DFT (r2SCAN) run on Au10Ag2Cu21Pd3 [No. 12], (001) slab finished: work function = 4.72 eV
DFT (r2SCAN) run on Sn6NiDy2 [No. 65], (151) slab, no spin finished: work function = 4.17 eV
DFT (r2SCAN) run on A15 PtTi3, (111) slab finished: work function = 3.59 eV
DFT (r2SCAN) run on MoSi [No. 129], (110) slab finished: work function = 4.50 eV
DFT (r2SCAN) run on MnRe7B16 [No. 187], (11-20) slab finished: work function = 4.86 eV
DFT (r2SCAN) run on Cu11Ti16P16S8 [No. 164], (0001) slab finished: work function = 4.09 eV
DFT (r2SCAN) run on Pb2Zr3C2 [No. 166], (0001) slab finished: work function = 4.88 eV
r²SCAN+rVV10 run on AuK2 [No. 194], (11-28) slab finished: work function = 2.15 eV
DFT (r2SCAN) run on La2BaGeS2 [No. 164], (01-11) slab finished: work function = 2.48 eV
DFT (r2SCAN) run on distrontium iridium tetroxide (Sr2IrO4) [No. 142], (001) slab finished: work function = 2.25 eV
DFT (r2SCAN) run on Pd5Ge3 [No. 15], (001) slab finished: work function = 4.59 eV
DFT (r2SCAN) run on PtCo [No. 12], (13-2) slab finished: work function = 5.07 eV
DFT (r2SCAN) run on InPt [No. 194], (11-20) slab finished: work function = 4.39 eV
DFT (r2SCAN) run on Rh2CaB2 [No. 70], (101) slab finished: work function = 4.12 eV
DFT (r2SCAN) run on Pd2MgNa2 [No. 139], (001) slab finished: work function = 2.64 eV
r²SCAN+rVV10 run on TaBaO3 [No. 221], (111) slab finished: work function = 2.57 eV